DFT results

compound & space group & theory & ΔE$_f$ [eV per atom] \\
\hline
Ca$_8$Ni$_2$Zn & Cm, No. 8 & r²SCAN & 0.0 \\
K2WF6 & P42/mnm & r2SCAN+U & -2.9 \\
InPd$_2$Zn & P4/mmm, No. 123 & r²SCAN & -0.5 \\
Zr4FeZn3 & P4/mmm & r²SCAN & -0.3 \\
CaLi$_2$Sn & Fm$\bar{3}$m, No. 225 & r²SCAN & -0.6 \\
BaGe$_2$Ir$_3$ & P6/mmm, No. 191 & r²SCAN & -0.5 \\
ZrNi15Sb4 & P4/mmm & r²SCAN & -0.2 \\
NbO$_4$Sc & C2/c, No. 15 & r²SCAN & -3.3 \\
AgPtRhSn & F$\bar{4}$3m, No. 216 & r²SCAN & -0.2 \\
Ag$_3$Cl$_6$K & Cmmm, No. 65 & r2SCAN+rVV10 & -0.9 \\
AlMo$_6$W$_5$ & Immm, No. 71 & r²SCAN & 0.0 \\
RbTaWO6 & Imma & r²SCAN & -2.7 \\